1. CCu4Se7Sn2Zn2 in Cm, monoclinic, distant pair: r2SCAN calculated electronic gap between occupied and empty levels 0.000 eV
2. I in C2, monoclinic, point defect Se_I (site 3 of 4), 1 of 24 replaced: r2SCAN+D3(BJ) calculated electronic gap between occupied and empty levels 0.501 eV
3. Sn3Ge2Si7 in Pm: LDA calculated electronic gap between occupied and empty levels 0.193 eV, calculated max. energy gap near EF 0.263 eV
4. LiCoPO4 in C2/c, neutral O vacancy (3-fold site), 42-atom cell: PBEsol calculated electronic gap between occupied and empty levels 0.069 eV
5. Cd2HgSe3 in R3, rhombohedral: AM05 calculated electronic gap between occupied and empty levels 0.028 eV
6. Ga6InP3Sb4 in Cm, monoclinic, neutral point defect Ga_Sb (site 3 of 4), supercell of 42 atoms: SCAN calculated electronic gap between occupied and empty levels 0.000 eV
7. BaTl2Cr2O8 in R-3m, neutral O interstitial, 26-atom cell: r2SCANh calculated electronic gap between occupied and empty levels 1.909 eV, cell spin magnetic moment 2 Bohr magnetons, largest local magnetic moment (spin contribution) 1.389 Bohr magnetons
8. cinnabar-type CdTe, point defect Sc_Cd, 1 of 12 replaced: TM (remark: doubtful: a missing or small moment may come from starting with too little spin, or none) calculated electronic gap between occupied and empty levels 0.000 eV